Computed values

r2SCAN meta-GGA run on TiVN3 (space group Cc, No. 9) finished: magnetization M = 0.0 μ_B/atom
r2SCAN meta-GGA run on BaW2P2 (space group P-6m2, No. 187) finished: magnetization M = 0.0 μ_B/atom
vdW-DF-cx run on SrAg4Sb2 (space group R-3m) finished: magnetization M = 0.0 μ_B/atom
r2SCAN meta-GGA run on Mg3CuAl5 (space group P-3m1, No. 164) finished: magnetization M = 0.0 μ_B/atom
r²SCAN+rVV10 run on Pb2Bi2HgTe5 (space group P-3m1, No. 164) finished: magnetization M = 0.0 μ_B/atom
r2SCAN meta-GGA run on BaPt (space group P63/mmc, No. 194) finished: magnetization M = 0.0 μ_B/atom
DFT (PBEsol) run on Hf2Si (space group I4/mcm, No. 140) finished: magnetization M = 0.0 μ_B/atom
r²SCAN+rVV10 run on YRh2Zn3 (space group P6/mmm, No. 191) finished: magnetization M = 0.0 μ_B/atom
r2SCAN meta-GGA run on LiSc3O4 (space group I4/mmm, No. 139) finished: magnetization M = 0.0 μ_B/atom
r2SCAN meta-GGA run on Li2Pt2H3 (space group Cmmm) finished: magnetization M = 0.0 μ_B/atom
r²SCAN+rVV10 run on CaGe2P2 (space group R-3m) finished: magnetization M = 0.0 μ_B/atom
r²SCAN+rVV10 run on InGaS2 (space group C2/c) finished: magnetization M = 0.0 μ_B/atom
DFT (PBE) run on Ba2PdHg (space group Amm2, No. 38) finished: magnetization M = 0.0 μ_B/atom
r2SCAN meta-GGA run on Sr2Rh2Ir3B4 (space group F222, No. 22) finished: magnetization M = 0.0 μ_B/atom
r2SCAN meta-GGA run on Li5B4 (space group P-3m1) finished: magnetization M = 0.0 μ_B/atom
r²SCAN+rVV10 run on Sr2AgPH2 (space group P63/mmc, No. 194) finished: magnetization M = 0.0 μ_B/atom